Simulation summary

ZnAl2GeN4 (space group I-42m) by r2SCAN meta-GGA => n_o 2.209, refractive index n_c (E ∥ c) 2.206